| compound | symmetry | case | theory | specific surface energy [J m-2] |
|---|---|---|---|---|
| CsLuAu2Sb2 | P63/mmc | (0001) surface | PBEsol | 0.30 |